formula & case & theory & remark & result \\
\hline
COOH adsorbed on Rh(211) with a precoverage of 9.4 CO nm⁻² & slab area 1.07 × 10⁻¹⁴ cm² per cell & r2SCAN+rVV10//rev-vdW-DF2 & the same calculation in rev-vdW-DF2 missed its lab check on clean surfaces; the layer rearranges into a higher form than its reference, and a lower one may exist; the slab's lower magnetic state isn't used & formation energy E$_f$ with respect to gaseous H$_2$O, CH$_4$ and H$_2$ 1.65 eV; coverage-induced change in adsorption energy from the clean surface (positive if weaker) 0.60 eV \\
V_P close to the coherent In$_{0.5}$Ga$_{0.5}$P/GaAs(001) heterointerface, In$_{0.5}$Ga$_{0.5}$P strained to GaAs & 0.7 Å into the In0.5Ga0.5P from interface 1, at a site bonded to 3 Ga + 1 In, Fermi level at the VBM of GaAs, against black P & HISS & one site in one model; not converged with the cell's size; not checked against measurements & E^f (q = -1) 4.54 eV; E^f (q = -2) 6.07 eV \\
NH$_2$NH adsorbed on Ru(0001) with a precoverage of 5.9 C$_2$H$_5$ nm⁻² & slab area 1.02 × 10⁻¹⁴ cm² per cell & rev-vdW-DF2 & this method missed its lab check on clean surfaces & formation energy relative to NH$_3$(g) and H$_2$(g) 1.06 eV; coverage-induced change in adsorption energy from the clean surface (positive if weaker) 1.02 eV \\
Ir(CH$_2$CH)(C$_2$H$_4$)(acac)(ads) on Ir(100) & acac: acetylacetonate & r2SCAN+rVV10//rev-vdW-DF2 & the same calculation in rev-vdW-DF2 missed its lab check & formation energy relative to Ir(s), CH$_4$(g), H$_2$O(g) and H$_2$(g) 6.74 eV \\
atomic H on Mo$_3$Si(110), Si termination, precovered by 14.8 H per nm² & slab area 1.35 × 10⁻¹⁴ cm² per cell & RPBE//rev-vdW-DF2 & the same calculation in rev-vdW-DF2 missed its lab check on clean surfaces & ΔE$_f$ (vs. H$_2$(g)) -0.10 eV; coverage-induced change in adsorption energy from the clean surface (positive if weaker) -0.17 eV \\
SiHCl$_2$ on Ni-terminated δ-Ni$_2$Si(100) (b < a < c setting) with 5.7 CO nm⁻² preadsorbed & slab area 1.05 × 10⁻¹⁴ cm² per cell & r2SCAN+rVV10//rev-vdW-DF2 & the same calculation in rev-vdW-DF2 missed its lab check on clean surfaces; the layer rearranges into a higher form than its reference, and a lower one may exist & formation energy E$_f$ with respect to gaseous HCl, SiH$_4$ and H$_2$ -3.00 eV; coverage-induced change in adsorption energy from the clean surface (positive if weaker) 0.76 eV \\
Al(C$_2$H$_5$)Br at Al-terminated ZrAl$_3$(110) (D0₂₃ phase) & - & optB88-vdW//rev-vdW-DF2 & the same calculation in rev-vdW-DF2 missed its lab check & formation energy relative to Al(s), HBr(g), CH$_4$(g) and H$_2$(g) -1.14 eV \\
TiCpCl2 adsorbed on Si/Ti-terminated Ti5Si3(0001) & - & rev-vdW-DF2 & this method missed its lab check; the program warned about an electronic state; an adsorbate's ring lies on the surface, and has nearly left its metal & formation energy relative to Ti(s), CH$_4$(g), HCl(g) and H$_2$(g) -1.22 eV \\